Simulation summary

a shorted capacitor of tetragonal (P4mm) PbZr0.5Ti0.5O3 (001) between Au(001) electrodes, 16 cation planes thick, ending in (Zr,Ti)O2 below and PbO above, ordered alloy, fcc Au strained to fit the film, abrupt single-domain model, polarized toward the top interface, at the interface that the polarization points away from | r²SCAN+rVV10 (remark: not checked against measurements) | areal density of Ti(film)–Au(electrode) contacts: 12.6 per nm² | d_min(Ti_film–Au_electrode): 3.24 Å | average Ti(film)–Au(electrode) contact distance: 3.27 Å